Calculated properties

Crystal  Case  Theory  Remark  Result
rocksalt MgO/ZnO (111) superlattice  cation planes per layer: 3/1, stress: 0, space group: R3̄m, axes: pseudocubic, a ≤ b ≤ c  GGA-PBEsol  not checked against measurements  a-axis lattice constant 4.225 Å; unit-cell dimension b 4.225 Å; lattice parameter c 4.225 Å; volume per f.u. 18.86 Å³; maximum deviation of the cell angles from 90° 0.1 degrees
clean amorphous Al₂O₃  surface Al atom (bonded to 2 O, and to F and C of the adsorbate; 0.1 Å above the adsorbate-free surface's top heavy atom) beside reacted CF2 (split into CF (on Al and O) and F (on Al)), adsorbed at an areal density of 0.90/nm²  r2SCAN ΔSCF on r2SCAN+rVV10 geometries  its lab check passed, but had no case like this; one small patch, and a learned potential made the glass; other products may be lower  Al 2p3/2 BE shift from the substrate signal -0.52 eV; ΔBE_initial(Al 2p3/2) vs. substrate peak -0.98 eV; final-state (screening) contribution to the Al 2p3/2 binding energy shift from the substrate line 0.46 eV